Pb₃O₄ [Pbam, #55] was studied in LDA, where its CBM effective mass equals 0.47 mₑ.